Simulation summary

| Compound | Symmetry | System | Theory | Remark | Result | observed |
|---|---|---|---|---|---|---|
| cubic Cu₂HfIn | Fm3̄m, cubic | - | RPBE + Boltzmann transport with electron-phonon scattering | the same calculation in r2SCAN missed its lab check | phonon-limited resistivity at 295 K 13.7 μΩ cm; electron mean free path at 295 K, as ρλ over the phonon-limited resistivity 9.38 nm | - |
| glassy InGaZnO₄ | - | O atom (neighbours Ga at 1.95 Å (which has 5 O), In at 2.04 Å (6 O), In at 2.13 Å (6 O)), defect-free, melt-quenched sample 8, broadened by 1 eV, energy scale aligned to the experimental peak of ZnO | r2SCAN with half a core hole | not checked against measurements; a learned potential made the glass | peak cross-section of the O K-edge absorption (1st of 2 peaks) 0.98 Mb; peak cross-section of the O K-edge absorption (2nd of 2 peaks) 1.10 Mb | - |
| otherwise hydrogen-terminated Si(110) surface | - | band of the Si-H stretch of SiH bonded to Ge and two Si (one mode per cell) at the reacting site before the step SiH2Cl2(g) → SiHCl2* + H* (at two bonded surface atoms (bare Ge and bare Ge)), 1.3 nm² supercell | r2SCAN+rVV10 | not checked against measurements; this method's intensities are noisy on Si and Ge, and weak ones by twofold or more | infrared intensity (per cell, field normal to the surface) 7.5 km/mol | - |
| elementary step C₂H₆* + * → C₂H₅* + H* on Mo(321) | - | - | rev-vdW-DF2 | not checked against measurements | reaction energy (each species adsorbed separately) -0.91 eV | - |
| a-InGaZnO (In:Ga:Zn = 4:2:3) | - | Zn atom (neighbours O at 1.85, 1.90 and 1.95 Å; nearest metal Zn at 3.03 Å; 2.69 Å from the defect) at an O vacancy (charge +2; the missing O was bonded to 2 In, 1 Ga and 1 Zn; nearest metals Ga at 2.1 Å, In at 2.4 Å, In at 2.5 Å, Zn at 2.7 Å and In at 3.0 Å) | LAK ΔSCF on r2SCAN geometries | not checked against measurements; a learned potential made the glass; without the cell's charged background, about 0.2 eV higher per unit of positive charge | core-level Zn 2p binding-energy shift (relative to its element's mean in the defect-free film) 0.48 eV | - |
| non-crystalline Si₃N₄ with 4.3 surface NH₂ and 4.3 surface NH per square nanometer | - | reaction RuO4 → RuO4* (in which the surface's Si-N bond parts) at a full inhibitor layer of hexafluoroacetylacetone (enol) (bound by Hhfac + NH2* → C5HO2F6* + NH3; 1.7 per nm²), 1.16 nm² surface unit cell | r2SCAN+rVV10 | not checked against measurements; a structure isn't fully relaxed; from a constrained structure, not a true saddle; its edge-sharing tetrahedra may be unusually reactive; one patch of a glass that a learned potential made; the slab has a lower form | transition-state energy (relative to the separated reactants) 2.38 eV; activation barrier (from the adsorbed state) 2.87 eV; shift of the transition-state energy by the inhibitor (inhibited less uninhibited surface, each at its best site) 1.98 eV | - |
| Si(OEt)4 adsorbed on 4H-SiC(0001), with one OH on each top Si atom | - | not dissociated, surface concentration 0.56E14 cm-2 | r2SCAN+rVV10 in VASP | not checked against measurements; an idealized termination | adsorption energy (negative if bound) -0.97 eV | - |
| PtSi | Pnma | (001) surface, outer planes as cut: Si/Si/Pt/Pt at depths of 0.0/1.0/1.7/2.3 Å, axes: 5.7 × 3.6 × 6.0 Å | RPBE//rev-vdW-DF2 | not checked against measurements | work function 4.8 eV | PtSi (Pnma): work function = 4.97 eV |
| aqueous cleavage of the Hf-O bond of Hf(OH)3-OTi(OH)3 (a cluster model of doped or mixed HfO2) by F⁻ | - | explicit solvation by 3 further H2O, 1 mol dm⁻³ etchant, mechanism in which the metal first coordinates the new ligand | ωB97M-V/SMD//B3LYP-D4 | this method missed its lab check; includes the metal's uptake of water; the metal may hold too few waters; forms with a further bridge, which can be much lower, were left out | Gibbs energy of the reactant complex relative to the separated reactants (25 °C) -55.9 kJ/mol; Gibbs energy of the first transition state relative to the separated reactants (Hf-F forms, 25 °C) -7.4 kJ/mol; Gibbs energy of the first intermediate relative to the separated reactants (with the bond whole and a new group other than water on the metal, 25 °C) -76.6 kJ/mol; Gibbs energy of the second transition state relative to the separated reactants (H transfer, 25 °C) -23.3 kJ/mol; Gibbs energy of the second intermediate relative to the separated reactants (with the bond whole and a new group other than water on the metal, 25 °C) -57.8 kJ/mol; Gibbs energy of the third transition state relative to the separated reactants (Hf-O breaks, 25 °C) -13.2 kJ/mol | - |
| the gas-phase protolysis Ru(EtCp)2 + CH3OH → Ru(CH3O)(EtCp) + EtCpH | - | EtCpH: 1-ethylcyclopentadiene | PBE0-D3(BJ)//ωB97X-D3(BJ) | the same calculation in ωB97M-V missed its lab check on activation energies; the saddle lies below the separated products | activation enthalpy at 298 K (from separated reactants, singlet path) 185.4 kJ/mol | - |
| wurtzite GaN with 33.3% Y on the cation sublattice | - | fully relaxed Ga₃₂Y₁₆N₄₈ supercell, one special quasi-random structure | hybrid DFT (HSE06) | not checked against measurements | lattice constant a 3.404 Å; lattice constant c 5.303 Å | - |
| cubic wolfram | Im3̄m, cubic | substrate-free layer, 1.35 nm thick, parallel to the (110) plane, number of atomic layers N = 6 | RPBE on rescaled r2SCAN geometries | - | density of states at the Fermi level 0.602 states/(eV atom) | - |